Simulation summary

DFT-r2SCAN run on H interstitial in low-density amorphous InGaZnO₄ (5.24 g/cm³), q = -1, H–Ga = 1.56 Å, nearest O at 2.81 Å from H (remark: a learned potential made the glass; this method's wavenumbers just missed their lab check) finished: highest harmonic vibrational frequency of H = 1919 cm-1, net atomic charge of H from Bader analysis = -0.39 e